non-crystalline SiO₂ with 4.1 surface OH groups per square nanometer, (2,4-dimethylpentadienyl)(ethylcyclopentadienyl)ruthenium adsorbed on a full inhibitor layer of acetic acid (bound by AcOH + OH* → C2H3O2* + H2O; 3.4 per nm²), less one molecule per cell,, 1.45 nm² surface unit cell, gas-phase pressure of 10 Pa by transition-state theory on optB88-vdW//r2SCAN+rVV10 (remark: not checked against measurements; one patch of a glass that a learned potential made; the slab has a lower form; with estimated vibrations) => log10 of the equilibrium fractional coverage of the molecular (non-dissociated) precursor state at 250 °C, ignoring its reactions -5.6
H-terminated 4H-SiC(0001) (one H per surface Si atom), MoOCl4 adsorbed, 0.98 nm² surface unit cell, gas-phase pressure of 10 Pa by transition-state theory on rev-vdW-DF2//r2SCAN+rVV10 (remark: not checked against measurements; an electron probably moves on adsorption; on the hexagonally stacked one of this polytype's two terraces) => log10 of the equilibrium fractional coverage of the molecular (non-dissociated) precursor state at 250 °C, ignoring its reactions -9.7